DFT results

We ran HSE06 on r2SCAN geometries on cubic ZnS (F-43m) with I on 3.12% of the S sites (8.0×10²⁰ cm⁻³) (periodic array of neutral dopants, at the undoped r2SCAN lattice, no spin-orbit coupling) (remark: not checked against measurements) and found that its number of conduction electrons per impurity atom is 1 and its computed host E_g without dopants is 3.357 eV. We ran LAK on r2SCAN geometries on ZnO (P63mc) with Ge on 2.08% of the Zn sites (8.8×10²⁰ cm⁻³) (periodic array of neutral dopants, at the undoped r2SCAN lattice, site symmetry 3m, no spin-orbit coupling) (remark: not checked against measurements) and found that its number of conduction electrons per impurity atom is 2. When BAs:Te (F-43m, [Te] = 2.3×10²¹ cm⁻³, 6.25% of the As sublattice) (without spin-orbit coupling, periodic arrangement of neutral dopant atoms, undoped bulk r2SCAN cell dimensions) is calculated with LAK on r2SCAN geometries (remark: not checked against measurements), the number of conduction electrons per impurity atom is 1. We ran LAK on r2SCAN geometries on Sn-substituted InN (P63mc, In-site dopant fraction 1.39%, dopant density 4.5×10²⁰ cm⁻³) (without spin-orbit coupling, periodic arrangement of neutral dopant atoms, undoped bulk r2SCAN cell dimensions) (remark: not checked against measurements) and found that its number of conduction electrons per impurity atom is 1.